Computed values

H atom loss from gaseous ZrH3Cl to form ZrH2Cl / PBE0-D3(BJ)//ωB97X-D3(BJ) (remark: not checked against measurements; a structure keeps a stray imaginary mode) / bond dissociation energy (BDE) at 0 K 2.92 eV